Computed values

Calculations on an O atom (bonded to 3 In; 2.59 Å from the defect) at an O vacancy holding two H (charge 0; as two H on metals; the missing O was bonded to 4 In; nearest metals In at 1.7 Å, In at 2.4 Å, In at 2.4 Å, In at 2.8 Å and Zn at 3.7 Å) in amorphous In-Zn mixed oxide with a molar In-to-Zn ratio of 2:1 with LAK on r2SCAN geometries (remark: such values missed their lab check; a learned potential made the glass; includes a lasting rearrangement of the glass) yield a ¹⁷O quadrupolar coupling constant C_Q of 3.99 MHz.
Calculations on an O atom (bonded to 3 In and 1 Ga; 3.99 Å from the defect) at an O vacancy holding one H (charge +1; as H on metal; the missing O was bonded to 3 In and 1 Ga; nearest metals Ga at 2.0 Å, In at 2.1 Å, In at 2.2 Å, In at 2.4 Å and In at 3.6 Å) in amorphous In-Ga mixed oxide with a molar In-to-Ga ratio of 3:1 with LAK on r2SCAN geometries (remark: such values missed their lab check; a learned potential made the glass) yield a ¹⁷O quadrupolar coupling constant C_Q of 2.15 MHz.
Calculations on an O atom (bonded to 2 In and 1 Ga at 1.91 to 2.12 Å) (the higher in coupling of 2 such) in amorphous In-Ga oxide (In:Ga = 1:1) (defect-free, quenched sample 8) with HSE06 on r2SCAN geometries (remark: such values missed their lab check; a learned potential made the glass; the sign means little, as η is near 1) yield a ¹⁷O quadrupolar coupling constant C_Q of 4.15 MHz.
With HSE06 on r2SCAN geometries, we obtain for an O atom (bonded to 2 Ga and 1 Zn at 1.83 to 2.01 Å) in amorphous Ga-Zn mixed oxide with a molar Ga-to-Zn ratio of 5:1 (quenched structure 3, no defects) (remark: such values missed their lab check; a learned potential made the glass) a ¹⁷O quadrupolar coupling constant C_Q of 4.59 MHz.
With HSE06 on r2SCAN geometries, we obtain for an O atom (bonded to 3 In; 3.81 Å from the defect) at an O vacancy holding one H (charge +1; as H on metal; the missing O was bonded to 3 In and 1 Zn; nearest metals In at 1.8 Å, In at 2.0 Å, Zn at 2.2 Å, In at 2.4 Å and In at 3.4 Å) in amorphous In-Zn mixed oxide with a molar In-to-Zn ratio of 5:1 (remark: such values missed their lab check; a learned potential made the glass; includes a lasting rearrangement of the glass) a ¹⁷O quadrupolar coupling constant C_Q of 5.66 MHz.
Calculations on an O atom (bonded to 2 In and 1 Ga; 2.53 Å from the defect) at interstitial H (charge -1; as H on metal; nearest metals Ga at 1.7 Å, Ga at 1.8 Å, Ga at 2.6 Å, Zn at 2.7 Å and In at 3.1 Å) in amorphous In-Ga-Zn oxide (In:Ga:Zn = 1:4:1) with r2SCAN (remark: such values missed their lab check; a learned potential made the glass; usually not the lowest form at this charge) yield a ¹⁷O quadrupolar coupling constant C_Q of 4.70 MHz and an EFG asymmetry parameter η of 0.74.
With r2SCAN, we obtain for an O atom (of a hydroxyl; neighbours In at 2.23 Å (which has 6 O), In at 2.27 Å (6 O), In at 2.27 Å (6 O); H at 0.972 Å; 0.97 Å from the defect) at interstitial H (charge -1; as a hydroxyl; nearest metals In at 2.6 Å, In at 2.6 Å, Ga at 2.7 Å, In at 2.7 Å and Ga at 3.0 Å) in amorphous multicomponent oxide with In, Ga and Zn cations in a mole ratio of 3:2:1 (remark: such values missed their lab check; a learned potential made the glass; it may ionize in a larger cell; metals trap two of the electrons, and in HSE06 such forms are almost never as stable as charge +1) a ¹⁷O quadrupolar coupling constant C_Q of -5.16 MHz and an EFG asymmetry parameter η of 0.28.
Calculations on an O atom (bonded to 1 In and 2 Ga; 3.69 Å from the defect) at interstitial H (charge -1; as a hydroxyl; nearest metals In at 2.5 Å, In at 2.5 Å, In at 2.5 Å, Ga at 2.9 Å and Ga at 3.1 Å) in amorphous In-Ga mixed oxide with a molar In-to-Ga ratio of 1:2 with HSE06 on r2SCAN geometries (remark: such values missed their lab check; a learned potential made the glass; metals trap two of the electrons, and in HSE06 such forms are almost never as stable as charge +1; includes a lasting rearrangement of the glass; the sign means little, as η is near 1) yield a ¹⁷O quadrupolar coupling constant C_Q of -3.14 MHz.
Calculations on an O atom (bonded to 1 In, 1 Ga and 1 Zn; 2.92 Å from the defect) at an O vacancy holding one H (charge +1; as H on metal; the missing O was bonded to 1 In, 1 Ga and 1 Zn; nearest metals Zn at 1.8 Å, In at 2.0 Å, Ga at 2.5 Å, Ga at 3.3 Å and In at 3.7 Å) in a-InGaZnO4 obtained at a quenching rate of 3 K ps⁻¹ with LAK on r2SCAN geometries (remark: such values missed their lab check; a learned potential made the glass; the sign means little, as η is near 1) yield a ¹⁷O quadrupolar coupling constant C_Q of 3.34 MHz.
With r2SCAN, we obtain for an O atom (bonded to 1 In and 2 Ga at 1.80 to 2.35 Å) in amorphous In-Ga-Zn oxide (In:Ga:Zn = 1:2:1) (defect-free, quenched sample 5) (remark: such values missed their lab check; a learned potential made the glass) a ¹⁷O quadrupolar coupling constant C_Q of 5.78 MHz and an EFG asymmetry parameter η of 0.37.
With HSE06 on r2SCAN geometries, we obtain for an O atom (bonded to 2 Ga and 2 Zn; 3.61 Å from the defect) at interstitial H (charge -1; as a hydroxyl; nearest metals Zn at 2.3 Å, Ga at 2.4 Å, Ga at 2.5 Å, Zn at 2.6 Å and Ga at 3.3 Å) in amorphous Ga-Zn oxide (Ga:Zn = 2:1) (remark: such values missed their lab check; a learned potential made the glass; it may ionize in a larger cell; metals trap two of the electrons) a ¹⁷O quadrupolar coupling constant C_Q of 4.13 MHz.
With HSE06 on r2SCAN geometries, we obtain for an O atom (bonded to 2 Ga and 1 Zn; 1.84 Å from the defect) at interstitial H (charge -1; as a hydroxyl; nearest metals Zn at 2.3 Å, Ga at 2.5 Å, In at 2.7 Å, In at 3.0 Å and Ga at 3.1 Å) in amorphous In-Ga-Zn oxide (In:Ga:Zn = 2:3:1) (remark: such values missed their lab check; a learned potential made the glass; it may ionize in a larger cell; metals trap two of the electrons, and in HSE06 such forms are almost never as stable as charge +1; includes a lasting rearrangement of the glass) a ¹⁷O quadrupolar coupling constant C_Q of -5.21 MHz.
Calculations on an O atom (bonded to 2 In and 1 Zn; 3.53 Å from the defect) at an O vacancy holding two H (charge 0; as two H on metals; the missing O was bonded to 4 In; nearest metals In at 2.2 Å, In at 2.3 Å, In at 2.4 Å, In at 2.8 Å and Zn at 3.0 Å) in amorphous multicomponent oxide with In, Ga and Zn cations in a mole ratio of 2:1:3 with r2SCAN (remark: such values missed their lab check; a learned potential made the glass) yield a ¹⁷O quadrupolar coupling constant C_Q of 3.94 MHz and an EFG asymmetry parameter η of 0.72.
With HSE06 on r2SCAN geometries, we obtain for an O atom (of a hydroxyl; neighbours In at 2.15 Å (which has 5 O), In at 2.18 Å (7 O), In at 2.32 Å (5 O); H at 1.006 Å; 1.01 Å from the defect) at interstitial H (charge -1; as a hydroxyl; nearest metals Ga at 2.4 Å, In at 2.5 Å, In at 2.7 Å, In at 2.7 Å and In at 2.8 Å) in amorphous In-Ga oxide (In:Ga = 2:1) (remark: such values missed their lab check; a learned potential made the glass; metals trap two of the electrons, and in HSE06 such forms are almost never as stable as charge +1) a ¹⁷O quadrupolar coupling constant C_Q of -3.41 MHz and an EFG asymmetry parameter η of 0.75.
Calculations on an O atom (bonded to 1 In and 3 Zn; 2.85 Å from the defect) at an O vacancy holding two H (charge 0; as two H on metals; the missing O was bonded to 4 Zn; nearest metals Zn at 1.7 Å, Zn at 2.0 Å, Zn at 2.1 Å, Zn at 2.6 Å and In at 3.1 Å) in amorphous In-Zn mixed oxide with a molar In-to-Zn ratio of 1:5 with HSE06 on r2SCAN geometries (remark: such values missed their lab check; a learned potential made the glass) yield a ¹⁷O quadrupolar coupling constant C_Q of 2.07 MHz.
With r2SCAN, we obtain for an O atom (bonded to 2 Ga and 1 Zn; 3.17 Å from the defect) at interstitial H (charge -1; as H on metal; nearest metals Zn at 1.7 Å, Ga at 2.0 Å, Zn at 2.0 Å, Ga at 3.1 Å and Zn at 3.2 Å) in amorphous multicomponent oxide with In, Ga and Zn cations in a mole ratio of 2:1:2 (remark: such values missed their lab check; a learned potential made the glass; usually not the lowest form at this charge) a ¹⁷O quadrupolar coupling constant C_Q of 4.93 MHz and an EFG asymmetry parameter η of 0.37.
Calculations on an O atom (bonded to 2 Ga and 1 Zn; 3.26 Å from the defect) at interstitial H (charge -1; as H on metal; nearest metals Zn at 1.7 Å, Zn at 1.7 Å, Ga at 2.6 Å, Ga at 3.0 Å and Zn at 3.6 Å) in amorphous multicomponent oxide with In, Ga and Zn cations in a mole ratio of 1:3:2 with HSE06 on r2SCAN geometries (remark: such values missed their lab check; a learned potential made the glass; usually not the lowest form at this charge) yield a ¹⁷O quadrupolar coupling constant C_Q of -3.89 MHz.
With LAK on r2SCAN geometries, we obtain for an O atom (bonded to 4 In; 3.83 Å from the defect) at interstitial H (charge -1; as H on metal; nearest metals In at 1.8 Å, In at 2.1 Å, In at 2.8 Å, Ga at 3.1 Å and In at 3.2 Å) in amorphous In-Ga-Zn oxide (In:Ga:Zn = 2:1:1) (remark: such values missed their lab check; a learned potential made the glass; usually not the lowest form at this charge) a ¹⁷O quadrupolar coupling constant C_Q of -2.99 MHz.
With r2SCAN, we obtain for an O atom (bonded to 3 In; to 4 In without the defect; 1.58 Å from the defect) at interstitial H (charge -1; as a hydroxyl; nearest metals In at 2.3 Å, Zn at 2.3 Å, Zn at 2.6 Å, In at 2.7 Å and In at 2.8 Å) in amorphous multicomponent oxide with In, Ga and Zn cations in a mole ratio of 3:1:1 (remark: such values missed their lab check; a learned potential made the glass; it may ionize in a larger cell; metals trap two of the electrons, and in HSE06 such forms are almost never as stable as charge +1) a ¹⁷O quadrupolar coupling constant C_Q of 2.87 MHz and an EFG asymmetry parameter η of 0.60.
With HSE06 on r2SCAN geometries, we obtain for an O atom (bonded to 3 Ga; 2.50 Å from the defect) at an O vacancy with one H 2.4 Å away (charge -1; as H on metal; the missing O was bonded to 4 Ga; the metals nearest to the vacant site are Ga at 1.2 Å, Ga at 1.5 Å, Ga at 3.2 Å, Ga at 3.4 Å and Ga at 3.4 Å) in amorphous Ga2O3 (a-Ga2O3) (remark: such values missed their lab check; a learned potential made the glass; metals trap two of the electrons) a ¹⁷O quadrupolar coupling constant C_Q of 6.03 MHz.
Calculations on an O atom (bonded to 4 Zn; to 1 Ga and 3 Zn without the defect; 2.96 Å from the defect) at interstitial H (charge -1; as H on metal; nearest metals Ga at 1.5 Å, Ga at 2.6 Å, Zn at 2.9 Å, Zn at 3.0 Å and Ga at 3.1 Å) in amorphous Ga-Zn mixed oxide with a molar Ga-to-Zn ratio of 1:2 with HSE06 on r2SCAN geometries (remark: such values missed their lab check; a learned potential made the glass; usually not the lowest form at this charge; includes a lasting rearrangement of the glass) yield a ¹⁷O quadrupolar coupling constant C_Q of 6.59 MHz.
Calculations on an O atom (bonded to 2 In and 1 Ga; 3.22 Å from the defect) at an O vacancy holding two H (charge +2; as one H on metal and a hydroxyl; the missing O was bonded to 1 In and 2 Zn; nearest metals Zn at 1.9 Å, Zn at 2.0 Å, In at 2.1 Å, In at 3.3 Å and Ga at 3.4 Å) in amorphous multicomponent oxide with In, Ga and Zn cations in a mole ratio of 3:1:2 with r2SCAN (remark: such values missed their lab check; a learned potential made the glass) yield a ¹⁷O quadrupolar coupling constant C_Q of 4.76 MHz and an EFG asymmetry parameter η of 0.17.
With r2SCAN, we obtain for an O atom (bonded to 2 Ga and 1 Zn; 3.96 Å from the defect) (the lower in coupling of 2 such) at interstitial H (charge -1; as a hydroxyl; nearest metals Ga at 2.5 Å, Zn at 2.5 Å, In at 3.0 Å, In at 3.0 Å and Ga at 3.0 Å) in amorphous In-Ga-Zn oxide (In:Ga:Zn = 1:3:6) (remark: such values missed their lab check; a learned potential made the glass; it may ionize in a larger cell; metals trap two of the electrons, and in HSE06 such forms are almost never as stable as charge +1) a ¹⁷O quadrupolar coupling constant C_Q of 5.43 MHz and an EFG asymmetry parameter η of 0.61.
Calculations on an O atom (bonded to 1 In and 2 Ga; 3.25 Å from the defect) at interstitial H (charge +1; as a hydroxyl; nearest metals Ga at 2.4 Å, Ga at 2.6 Å, Ga at 2.7 Å, In at 2.8 Å and In at 2.9 Å) in amorphous In-Ga mixed oxide with a molar In-to-Ga ratio of 1:5 with LAK on r2SCAN geometries (remark: such values missed their lab check; a learned potential made the glass) yield a ¹⁷O quadrupolar coupling constant C_Q of 4.76 MHz.
With r2SCAN, we obtain for an O atom (bonded to 4 Zn at 1.93 to 2.03 Å) in amorphous In-Zn mixed oxide with a molar In-to-Zn ratio of 1:2 (quenched structure 6, no defects) (remark: such values missed their lab check; a learned potential made the glass; the sign means little, as η is near 1) a ¹⁷O quadrupolar coupling constant C_Q of 1.74 MHz and an EFG asymmetry parameter η of 0.99.